First-principles data

Compound & Symmetry & System & Method & Computed band gap [eV] & lab value \\
\hline
NbMo3S8 & Pmm2 & - & r2SCAN+D3(BJ) & 0.00 & - \\
monoclinic Cd2 N4 W1 Zn1 & Pc & +1.5% biaxial strain in the (001) plane, other dimensions held & PBE0@PBE & 3.10 & - \\
tetragonal barium indium tantalate & P4/mmm & - & HSE06@PBE & 2.43 & - \\
trigonal Ge1 O8 Si3 & P3 & - & mBJ & 7.51 & - \\
SrPbTi2O6 & I-42m & +1% biaxial strain in the (001) plane & DFT (PBE) & 1.90 & Pb0.5Sr0.5TiO3 (alloy): optical gap 3.55 eV (film) \\
orthorhombic Au2 In3 Pd2 Sn1 & Amm2 & +2.4% uniaxial strain along [001], other dimensions held & DFT (PBEsol) & 0.00 & - \\
monoclinic Mo1 N2 O2 Ti1 & C2/m & -1% biaxial strain in the (010) plane & GLLB-SC & 2.95 & - \\
tetragonal Co3 Fe2 Pt3 & P4mm & - & DFT-LDA & 0.00 & - \\
rhombohedral C5 Hf2 Si3 & R3m & +3% biaxial strain in the (0001) plane, other dimensions held & DFT (PBE) & 1.05 & - \\
orthorhombic Li1 O4 Sc1 Zn2 & Pmmm & on the lattice of LiScMn2O4 & DFT (PBEsol) & 0.00 & - \\
Ga3AlP4 & P3m1 & -2% uniaxial strain along [0001] & rSCAN & 1.71 & - \\
monoclinic S2 Se2 Sn1 Ti1 & Pm & - & HSEsol & 0.00 & - \\
Cd2SSe & P3m1 & - & HSE06@PBE & 1.48 & - \\
cubic Al1 La1 O6 Pb1 Ti1 & F-43m & - & revPBE & 2.58 & - \\
HfSnO4 & P-3m1 & -1% biaxial strain in the (0001) plane & GW (G₀W₀@PBE) & 3.96 & - \\
Mo1 S2 Se6 W3 & - & two-dimensional (2D) nanosheet, -3% biaxial strain in its plane & HSE06@PBE & 2.01 & - \\